DFT results

We ran r2SCAN+rVV10 on Fe4Ni [R-3m, no. 166] and found that its shear modulus is 87 GPa and its Young's modulus is 226 GPa. When eta-W6Fe6C is calculated with r²SCAN, the shear modulus is 134 GPa and the Young's modulus is 345 GPa.